{"formula": "wurtzite AlN", "sg": "P63mc, No. 186", "case": "Ca–Mg defect pair (Ca_{Al}–Mg_{Al}), charge -1, spin 1/2, about Cs symmetry, nucleus: Al with 4 N at 1.88 to 1.90 Å, 3.22 Å from the atom with the most spin", "xc": "HSE", "remark": "the isotropic part lacks core polarization", "isotropic ²⁷Al hyperfine coupling a [MHz]": 1.19, "axial ²⁷Al hyperfine coupling b (A∥ = a + 2b) [MHz]": 0.67}
{"formula": "alpha-Al2O3", "sg": "R-3c", "case": "Ga on Al's site next to Y on Al's site, charge -1, spin 1/2, about C1 symmetry, nucleus: Al with 6 O at 1.70 to 2.05 Å, 3.82 Å from the atom with the most spin", "xc": "PBEsol on HSE06 geometries", "remark": "this charge is never the stable one; the isotropic part lacks core polarization", "isotropic ²⁷Al hyperfine coupling a [MHz]": 29.9, "axial ²⁷Al hyperfine coupling b (A∥ = a + 2b) [MHz]": 1.26}